Simulation summary

Calculations on monoclinic La₅Ag₅Zn₂ in C2/m, no. 12 with r²SCAN yield a mean atoms-in-molecules (AIM) charge on La of 1.34 e, a mean atoms-in-molecules (AIM) charge on Ag of -1.12 e and a mean atoms-in-molecules (AIM) charge on Zn of -0.56 e.

Calculations on tetragonal NiRhSi₂ in P4mm, no. 99 with r²SCAN yield a V/N of 12.4 Å³ per atom.

With r2SCAN+rVV10, we obtain for La4BiPS2 in P2/m an interband contribution to ε2 at 3 eV of 7.0 and an interband contribution to ε2 at 5 eV of 7.3.

With HSE, we obtain for PbTe3 in P4/nmm a theoretical band gap Eg of 0.00 eV.

Calculations on tetragonal Li₂MnZr₆Cl₁₅ in I4/mmm, no. 139 with r²SCAN yield a theoretical band gap Eg of 1.34 eV.

Calculations on rhombohedral LiAg₂YBr₆ in R3̄, no. 148 with r2SCAN+rVV10 yield a formation energy per atom of -1.35 eV per atom.

With r²SCAN, we obtain for tetragonal Mg₂HfRh₄Sn in P4/mmm, no. 123 a Hf 5d PDOS per atom integrated over occupied states of 2.9, a mean energy of the filled hafnium 5d states measured from the Fermi level of -3.38 eV, a Rh 4d PDOS per atom integrated over occupied states of 8.6, a mean energy of the filled rhodium 4d states measured from the Fermi level of -2.95 eV, a Sn 5s PDOS per atom integrated over occupied states of 1.3 and a mean energy of the filled tin 5s states measured from the Fermi level of -8.92 eV.

Calculations on trigonal RbAgAl₂Cl₈ in P3̄, no. 147 with r2SCAN+rVV10 yield an average electron effective mass of 0.48 mₑ.

Calculations on L12 ScIr₃ with r²SCAN yield an incompressibility of 265 GPa.

With r²SCAN, we obtain for PuCu2 in Imma a net magnetic moment μ of 0.00 μ_B/atom.

Calculations on orthorhombic LiBaErS₃ in Cmcm, no. 63 with r²SCAN (remark: 4f levels left out) yield an E above hull of 0.0 meV/atom and a density of 4.84 g/cc.

Calculations on tetragonal Sr₂TaNb₄O₉ in P4/mmm, no. 123 with r²SCAN yield a ρλ along the worst axis of 288 ×10⁻¹⁶ Ω m².